DFT results

When a vacancy–Mg defect pair (VGa–MgGa) in monoclinic gallium(III) oxide (at Ga sites with 4 O neighbors (average 1.84 Å) and 6 O neighbors (average 2.00 Å), spin moment 2 μB in the -2 charge state and 1 μB in the -3 charge state, with the -2 charge state in a metastable structure) is calculated with HISS (remark: the pair isn't bound at some charges; an unsure charge correction; its two charges lie on unlike sites; such values missed their lab check), the lattice relaxation energy in charge state -2, starting from the relaxed structure of charge state -3 is 1.39 eV, the Huang–Rhys factor in charge state -2, starting from the geometry of charge state -3 is 36, the effective phonon energy at charge -2, -2/-3 configuration coordinate is 34 meV, the lattice relaxation energy in charge state -3, starting from the relaxed structure of charge state -2 is 1.65 eV, the Huang–Rhys factor in charge state -3, starting from the geometry of charge state -2 is 42 and the effective phonon energy at charge -3, -2/-3 configuration coordinate is 35 meV.